Calculated properties

Bi6O3GeS5 (Cmme), pair arrangement: intermediate by r2SCAN meta-GGA -> calculated E_LUMO − E_HOMO 0.000 eV
BaMoO4 (C2/c), Ca substituting for Mo, 1 in 4 by HSE06 hybrid DFT -> calculated E_LUMO − E_HOMO 2.876 eV, M_tot per cell 4 μB, largest on-site spin moment 0.743 μB
Zr3TiTe8, chlorine at the tellurium position (next to 1 Ti and 2 Zr) in a sheet, substituted fraction x = 1/24 by HSE06 hybrid DFT -> calculated E_LUMO − E_HOMO 0.000 eV
Mg2SiO4 (Fd-3m), Pt substituting for Mg, 1 in 16 by MS1 -> calculated E_LUMO − E_HOMO 1.361 eV
CuCrO2 (C2/m), neutral H interstitial, 32-atom cell by GW (G0W0@r2SCAN) -> calculated E_LUMO − E_HOMO 0.962 eV
plattnerite (lead dioxide), tantalum at the lead position, substituted fraction x = 1/8 by DFT (PBEsol) -> calculated E_LUMO − E_HOMO 0.000 eV
K2PdF3Cl (Amm2), neutral chlorine vacancy, periodic cell with 28 atoms by DD-r2SCANH -> calculated E_LUMO − E_HOMO 5.275 eV, M_tot per cell 1 μB, largest on-site spin moment 0.756 μB
Hf3TiS2Se6 (P3m1), neutral Hf vacancy (site 1 of 3), 48-atom cell by HSE06+D3(BJ) (remark: doubtful: the moment doesn't fit the electron count, so bands are partly filled on this k-mesh) -> calculated E_LUMO − E_HOMO 0.000 eV, M_tot per cell 1.498 μB, largest on-site spin moment 0.307 μB
In5P2Sb3 (Cm), neutral phosphorus vacancy (site 2 of 2), periodic cell with 40 atoms by HSE06 hybrid DFT -> calculated E_LUMO − E_HOMO 0.000 eV
VO3 (C2/m) by HSE06+D3(BJ) -> calculated E_LUMO − E_HOMO 1.968 eV, largest on-site spin moment 0.663 μB
Ga5Al2As6Sb (R3m), neutral Ga vacancy (site 5 of 5), 42-atom cell by HSE06 hybrid DFT -> calculated E_LUMO − E_HOMO 0.000 eV
scheelite-type barium tungstate (I41/a), manganese at the tungsten position, substituted fraction x = 1/4 by GW (G0W0@r2SCAN) -> calculated E_LUMO − E_HOMO 2.412 eV
ScIn4N5 (Cm), neutral In vacancy (site 4 of 4), 30-atom cell by DFT (PBEsol) -> calculated E_LUMO − E_HOMO 0.091 eV
Mg2BeCd3Te6 (P3m1), Sb substituting for Te (site 3 of 6), 16.7% Sb by DFT (PBEsol) -> calculated E_LUMO − E_HOMO 0.000 eV
NaCN4H3O (Pmma), P substituting for C, 1 in 4 by rev-vdW-DF2 -> calculated E_LUMO − E_HOMO 0.597 eV
WMo3S2Te6 (Cm), neutral tellurium vacancy (site 3 of 6), periodic cell with 24 atoms by rVV10 -> calculated E_LUMO − E_HOMO 0.000 eV